Simulation summary

r2SCAN meta-GGA run on (110) cubic ScTiFe4 surface [F-43m, no. 216], terminated by a half layer of Fe over ScTiFe2 finished: workfunction = 3.8 eV